Computed values

With optB88-vdW//r²SCAN+rVV10, we obtain for the reaction Co(C5H5)* + H2 → CoH(C5H5)* + H* (with that H on an atom that held the fragment) on a-SiO2/O-Co(C5H5)* with 4.1 OH nm⁻², formed via O-H* + CoCp2 → O-Co(C5H5)* + CpH (1.45 nm² cell) (remark: not checked against measurements; a spin crossing wasn't calculated; an unconfirmed saddle; one patch of a glass that a learned potential made; the precursor's own reaction is doubtful; the slab has a lower form) an activation barrier from the adsorbed state of 1.06 eV and a transition-state energy relative to the separated reactants of 0.24 eV.
With HSE06-D3(BJ)//r²SCAN+rVV10, we obtain for the reaction C7H18NO3Si* + H* → C7H19NO3Si at a full inhibitor layer of (3-aminopropyl)triethoxysilane (bound by APTES + H* → SiC7H18NO2* + C2H6O; 0.9 per nm²) on amorphous Al2O3 with 7.2 OH/nm² (1.11 nm² cell) (remark: r2SCAN+rVV10 missed its lab check on layers' densities and losses; one patch of a glass that a learned potential made; the slab has a lower form) an energy barrier of 0.81 eV, a largest barrier from a minimum on the path itself of 0.91 eV, a reaction energy to the adsorbed products of 0.70 eV, a reaction energy after desorption of the gaseous product of 2.78 eV and an energy of desorption of the volatile product of 2.07 eV.
Calculations on the reaction C4H9S* + H2O → BuSH + OH* at a full inhibitor layer of butanethiol (bound by BuSH + OH* → C4H9S* + H2O; 5.7 per nm²) on wurtzite CoO(0001) with 5.7 bridging OH per nm² (a model of cobalt's native oxide) (1.40 nm² cell) with rev-vdW-DF2//r²SCAN+rVV10 (remark: r2SCAN+rVV10 missed its lab check on layers' densities and losses; includes a rearrangement of the surface; this method nearly closes the oxide's gap) yield an activation barrier from the adsorbed state of 0.28 eV.
With r²SCAN+rVV10, we obtain for the reaction C6H9* + H2 → BuCCH + H* at a full inhibitor layer of 1-hexyne (bound by BuCCH → C6H9* + ½ H2; 5.6 per nm²) on pristine TiN(100) (1.78 nm² cell) (remark: this method missed its lab check on layers' densities and losses) an activation barrier from the adsorbed state of 0.64 eV, a transition-state energy relative to the separated reactants of 0.30 eV, an energy change of reaction from isolated reactants to adsorbed products of 0.14 eV, a ΔE, separated reactants → separated products of 1.56 eV, an overall reaction energy, separated reactants to separated products (annealed surface) of 1.07 eV and an energy of desorption of the volatile product of 1.42 eV.